DFT results

Crystal & System & Theory & Remark & Result \\
\hline
a-InGaZnO (In:Ga:Zn = 1:3:6) & O atom (bonded to 1 Ga and 3 Zn; 3.38 Å from the defect) at an O vacancy (charge 0; the missing O was bonded to 1 Ga and 3 Zn; nearest metals Ga at 1.6 Å, Zn at 1.7 Å, Zn at 1.8 Å, Zn at 2.7 Å and Zn at 3.0 Å) & HSE06 on r2SCAN geometries & such values missed their lab check; a learned potential made the glass & electric quadrupole coupling constant C_Q of the O-17 nucleus -2.85 MHz \\
amorphous indium zinc oxide with an atomic In:Zn ratio of 2:1 & O atom (bonded to 3 In and 1 Zn; 3.68 Å from the defect) at an O vacancy holding one H (charge +1; as H on metal; the missing O was bonded to 4 In; nearest metals In at 2.1 Å, In at 2.2 Å, In at 2.4 Å, In at 2.8 Å and Zn at 3.7 Å) & HSE06 on r2SCAN geometries & such values missed their lab check; a learned potential made the glass; the structure isn't a minimum in HSE06 & electric quadrupole coupling constant C_Q of the O-17 nucleus 1.29 MHz \\
amorphous In-Ga oxide (In:Ga = 1:2) & O atom (bonded to 1 In and 2 Ga; 2.82 Å from the defect) at an O vacancy holding one H (charge +1; as H on metal; the missing O was bonded to 2 In and 1 Ga; nearest metals Ga at 1.7 Å, In at 2.1 Å, In at 2.3 Å, Ga at 3.4 Å and Ga at 3.5 Å) & r2SCAN & such values missed their lab check; a learned potential made the glass & electric quadrupole coupling constant C_Q of the O-17 nucleus 5.26 MHz; ηQ 0.16 \\
amorphous gallium zinc oxide with an atomic Ga:Zn ratio of 5:1 & O atom (bonded to 3 Ga at 1.83 to 1.89 Å) (the higher in coupling of 2 such), melt-quench model no. 8, without defects & HSE06 on r2SCAN geometries & such values missed their lab check; a learned potential made the glass & electric quadrupole coupling constant C_Q of the O-17 nucleus 6.81 MHz \\
glassy Ga2O3 & O atom (bonded to 3 Ga; 3.63 Å from the defect) at interstitial H (charge +1; as a hydroxyl; nearest metals Ga at 2.4 Å, Ga at 2.5 Å, Ga at 2.7 Å, Ga at 3.0 Å and Ga at 3.5 Å) & LAK on r2SCAN geometries & such values missed their lab check; a learned potential made the glass; includes a lasting rearrangement of the glass & electric quadrupole coupling constant C_Q of the O-17 nucleus 5.08 MHz \\
amorphous indium gallium oxide with an atomic In:Ga ratio of 1:1 & O atom (bonded to 1 In and 2 Ga; 3.66 Å from the defect) at an O vacancy with one H 2.4 Å away (charge -1; as H on metal; the missing O was bonded to 1 In and 2 Ga; the metals nearest to the vacant site are Ga at 1.3 Å, In at 1.9 Å, Ga at 2.2 Å, Ga at 3.6 Å and In at 3.6 Å) & HSE06 on r2SCAN geometries & such values missed their lab check; a learned potential made the glass; metals trap two of the electrons, and in HSE06 such forms are almost never as stable as charge +1 & electric quadrupole coupling constant C_Q of the O-17 nucleus 4.66 MHz \\
a-InGaZnO (In:Ga:Zn = 1:2:1) & O atom (bonded to 2 Ga and 1 Zn at 1.85 to 1.91 Å), melt-quench model no. 6, without defects & HSE06 on r2SCAN geometries & such values missed their lab check; a learned potential made the glass & electric quadrupole coupling constant C_Q of the O-17 nucleus 5.03 MHz \\
amorphous indium gallium oxide with an atomic In:Ga ratio of 1:5 & O atom (bonded to 1 In and 2 Ga; 3.55 Å from the defect) at interstitial H (charge +1; as a hydroxyl; nearest metals Ga at 2.3 Å, Ga at 2.5 Å, Ga at 2.7 Å, In at 2.9 Å and In at 3.1 Å) & HSE06 on r2SCAN geometries & such values missed their lab check; a learned potential made the glass & electric quadrupole coupling constant C_Q of the O-17 nucleus 4.58 MHz \\
amorphous In-Ga-Zn oxide (In:Ga:Zn = 5:1:6) & O atom (bonded to 4 Zn; 3.10 Å from the defect) at an O vacancy holding one H (charge +1; as H on metal; the missing O was bonded to 1 In and 2 Zn; nearest metals Zn at 1.9 Å, Zn at 2.0 Å, In at 2.3 Å, Zn at 2.8 Å and Zn at 3.1 Å) & LAK on r2SCAN geometries & such values missed their lab check; a learned potential made the glass; includes a lasting rearrangement of the glass & electric quadrupole coupling constant C_Q of the O-17 nucleus -2.16 MHz \\
amorphous In-Ga-Zn oxide (In:Ga:Zn = 2:1:3) & O atom (bonded to 3 In and 1 Zn; 3.49 Å from the defect) at an O vacancy holding two H (charge +2; as one H on metal and a hydroxyl; the missing O was bonded to 4 In; nearest metals In at 2.2 Å, In at 2.2 Å, In at 2.5 Å, Zn at 3.0 Å and In at 3.1 Å) & LAK on r2SCAN geometries & such values missed their lab check; a learned potential made the glass; includes a lasting rearrangement of the glass & electric quadrupole coupling constant C_Q of the O-17 nucleus 2.35 MHz \\
amorphous indium gallium oxide with an atomic In:Ga ratio of 2:1 & O atom (bonded to 3 In and 1 Ga at 1.93 to 2.41 Å), melt-quench model no. 4, without defects & HSE06 on r2SCAN geometries & such values missed their lab check; a learned potential made the glass & electric quadrupole coupling constant C_Q of the O-17 nucleus -2.76 MHz \\
amorphous gallium zinc oxide with an atomic Ga:Zn ratio of 2:1 & O atom (bonded to 2 Ga and 1 Zn at 1.82 to 2.08 Å), melt-quench model no. 3, without defects & r2SCAN & such values missed their lab check; a learned potential made the glass & electric quadrupole coupling constant C_Q of the O-17 nucleus 4.57 MHz; ηQ 0.35 \\
amorphous In2O3 & O atom (bonded to 3 In at 2.06 to 2.22 Å), defect-free, quenched sample 7 & HSE06 on r2SCAN geometries & such values missed their lab check; a learned potential made the glass & electric quadrupole coupling constant C_Q of the O-17 nucleus -1.63 MHz \\
amorphous gallium zinc oxide with an atomic Ga:Zn ratio of 1:2 & O atom (bonded to 2 Ga and 2 Zn; 3.17 Å from the defect) at an O vacancy holding two H (charge 0; as two H on metals; the missing O was bonded to 2 Ga and 1 Zn; nearest metals Zn at 1.7 Å, Ga at 2.3 Å, Ga at 2.3 Å, Zn at 3.4 Å and Ga at 3.4 Å) & LAK on r2SCAN geometries & such values missed their lab check; a learned potential made the glass & electric quadrupole coupling constant C_Q of the O-17 nucleus 1.75 MHz \\
a-InGaZnO (In:Ga:Zn = 3:1:2) & O atom (neighbours Ga at 1.83 Å (which has 4 O), Zn at 1.90 Å (4 O), In at 2.15 Å (5 O); 3.08 Å from the defect) at interstitial H (charge -1; as H on metal; nearest metals Zn at 1.6 Å, Zn at 1.8 Å, Zn at 3.0 Å, Zn at 3.6 Å and Ga at 3.7 Å) & r2SCAN & such values missed their lab check; a learned potential made the glass; usually not the lowest form at this charge; includes a lasting rearrangement of the glass & electric quadrupole coupling constant C_Q of the O-17 nucleus 5.28 MHz; ηQ 0.57 \\
amorphous Ga-Zn oxide (Ga:Zn = 1:1) & O atom (bonded to 1 Ga and 3 Zn; 3.63 Å from the defect) at interstitial H (charge +1; as a hydroxyl; nearest metals Ga at 2.3 Å, Ga at 2.3 Å, Zn at 2.4 Å, Ga at 2.7 Å and Zn at 3.0 Å) & LAK on r2SCAN geometries & such values missed their lab check; a learned potential made the glass; includes a lasting rearrangement of the glass & electric quadrupole coupling constant C_Q of the O-17 nucleus -1.82 MHz \\
a-InGaZnO (In:Ga:Zn = 3:2:1) & O atom (bonded to 3 In and 1 Ga; 3.66 Å from the defect) at an O vacancy (charge +2; the missing O was bonded to 4 In; nearest metals In at 2.4 Å, In at 2.4 Å, In at 2.6 Å, In at 2.7 Å and Ga at 3.3 Å) & LAK on r2SCAN geometries & such values missed their lab check; a learned potential made the glass; includes a lasting rearrangement of the glass & electric quadrupole coupling constant C_Q of the O-17 nucleus -2.56 MHz \\
a-InGaZnO (In:Ga:Zn = 2:3:1) & O atom (bonded to 1 In, 1 Ga and 2 Zn; 3.69 Å from the defect) at an O vacancy holding one H (charge -1; as H on metal; the missing O was bonded to 1 In, 2 Ga and 1 Zn; nearest metals Zn at 1.6 Å, Ga at 2.0 Å, Ga at 2.1 Å, In at 2.5 Å and Ga at 2.9 Å) & HSE06 on r2SCAN geometries & such values missed their lab check; a learned potential made the glass; it may ionize in a larger cell; metals trap two of the electrons, and in HSE06 such forms are almost never as stable as charge +1 & electric quadrupole coupling constant C_Q of the O-17 nucleus -3.99 MHz \\
a-InGaZnO (In:Ga:Zn = 3:1:1) & O atom (bonded to 3 In at 2.08 to 2.18 Å), melt-quench model no. 7, without defects & HSE06 on r2SCAN geometries & such values missed their lab check; a learned potential made the glass & electric quadrupole coupling constant C_Q of the O-17 nucleus 4.86 MHz \\
reduced-density amorphous InGaZnO4 (ρ = 4.75 g cm⁻³) & O atom (bonded to 2 In and 2 Zn; 3.89 Å from the defect) at an O vacancy (charge +2; the missing O was bonded to 2 Ga and 2 Zn; nearest metals Ga at 1.7 Å, Zn at 2.1 Å, Ga at 2.5 Å, Zn at 2.7 Å and Ga at 3.1 Å) & r2SCAN & such values missed their lab check; a learned potential made the glass; includes a lasting rearrangement of the glass & electric quadrupole coupling constant C_Q of the O-17 nucleus -2.59 MHz; ηQ 0.58 \\
amorphous indium zinc oxide with an atomic In:Zn ratio of 1:3 & O atom (bonded to 4 Zn; 2.95 Å from the defect) at an O vacancy holding two H (charge +2; as one H on metal and a hydroxyl; the missing O was bonded to 4 Zn; nearest metals Zn at 1.9 Å, Zn at 1.9 Å, Zn at 2.1 Å, Zn at 3.2 Å and Zn at 3.4 Å) & LAK on r2SCAN geometries & such values missed their lab check; a learned potential made the glass & electric quadrupole coupling constant C_Q of the O-17 nucleus 1.86 MHz \\
a-InGaZnO (In:Ga:Zn = 1:1:4) & O atom (bonded to 1 In, 1 Ga and 2 Zn; 3.17 Å from the defect) at an O vacancy (charge 0; the missing O was bonded to 1 In and 3 Zn; nearest metals Zn at 1.5 Å, Zn at 1.6 Å, Zn at 1.6 Å, In at 2.4 Å and Zn at 3.6 Å) & HSE06 on r2SCAN geometries & such values missed their lab check; a learned potential made the glass & electric quadrupole coupling constant C_Q of the O-17 nucleus 3.91 MHz \\
amorphous indium gallium oxide with an atomic In:Ga ratio of 3:1 & O atom (bonded to 3 In and 1 Ga; 3.01 Å from the defect) at an O vacancy (charge 0; the missing O was bonded to 2 In and 2 Ga; nearest metals Ga at 1.7 Å, In at 2.3 Å, Ga at 2.4 Å, In at 2.5 Å and Ga at 3.5 Å) & r2SCAN & such values missed their lab check; a learned potential made the glass; the structure isn't a minimum in HSE06; it may ionize in a larger cell & electric quadrupole coupling constant C_Q of the O-17 nucleus -3.84 MHz; ηQ 0.45 \\
a-InGaZnO (In:Ga:Zn = 4:1:1) & O atom (bonded to 2 In and 1 Zn; 1.85 Å from the defect) at an O vacancy holding two H (charge +2; as one H on metal and a hydroxyl; the missing O was bonded to 4 In; nearest metals In at 2.1 Å, In at 2.3 Å, In at 2.5 Å, In at 2.6 Å and Ga at 3.3 Å) & HSE06 on r2SCAN geometries & such values missed their lab check; a learned potential made the glass & electric quadrupole coupling constant C_Q of the O-17 nucleus 5.31 MHz \\